First-principles data

1. Sr₄Ta₃VO₁₂ (space group R3̄): r²SCAN net magnetic moment μ 0.10 Bohr magnetons per atom
2. Cr₂SiO₅ (space group P1̄): r²SCAN mean atomic volume 10.0 Å³ per atom